Simulation summary

We ran DFT-HSE06 on Al4NP2Sb in P-4m2, tetragonal and found that its lattice constant a is 3.822 Å, its lattice constant c is 10.40 Å, its density is 3.339 g/cm³, its mean distance to the nearest neighbour is 2.265 Å, its shortest distance from P to its first shell of neighbours is 2.349 Å and its longest distance from P to its first shell of neighbours is 2.354 Å. We ran r2SCAN+D3(BJ) on ZrSHCl in R3m and found that its lattice constant a is 3.497 Å, its lattice constant c is 19.17 Å, its density is 3.920 g/cm³, its mean distance to the nearest neighbour is 2.311 Å and its mean distance from S to its 6 nearest neighbours is 2.600 Å. We ran DFT-r2SCAN on AlInN2 in R-3m, rhombohedral (under 10 GPa pressure) and found that its lattice constant a is 3.034 Å, its lattice constant c is 15.09 Å, its density is 7.035 g/cm³, its mean distance to the nearest neighbour is 2.111 Å, its shortest distance from N to its first shell of neighbours is 2.062 Å and its longest distance from N to its first shell of neighbours is 2.259 Å. When wolframite-type nickel molybdate ((010) biaxial strain, ε = +1%) is calculated with DFT-HSE06 (remark: not the ground state), the lattice constant a is 4.650 Å, the lattice constant b is 5.635 Å, the lattice constant c is 4.898 Å, the density is 5.658 g/cm³, the mean distance to the nearest neighbour is 1.852 Å and the shortest distance from Ni to its first shell of neighbours is 2.049 Å. We ran DFT-r2SCAN on TiHf3O8 in P-43m, cubic and found that its lattice constant a is 5.048 Å, its density is 9.182 g/cm³ and its mean distance to the nearest neighbour is 1.994 Å. We ran DFT-r2SCAN on Al5As4Sb in I-4m2, tetragonal (uniaxial strain ε = +1% along [001]) and found that its lattice constant a is 4.076 Å, its lattice constant c is 29.14 Å, its density is 3.818 g/cm³, its mean distance to the nearest neighbour is 2.492 Å, its shortest distance from Al to its first shell of neighbours is 2.476 Å and its longest distance from Al to its first shell of neighbours is 2.621 Å. When KGeO6I in P312, trigonal is calculated with DFT-r2SCAN, the lattice constant a is 5.028 Å, the lattice constant c is 6.048 Å, the density is 4.197 g/cm³, the mean distance to the nearest neighbour is 1.987 Å, the shortest distance from Ge to its first shell of neighbours is 1.905 Å and the longest distance from Ge to its first shell of neighbours is 1.905 Å. When Li2RbCsS2 in P4mm, tetragonal is calculated with DFT-r2SCAN, the lattice constant a is 4.429 Å, the lattice constant c is 7.626 Å, the density is 3.290 g/cm³ and the mean distance to the nearest neighbour is 2.823 Å.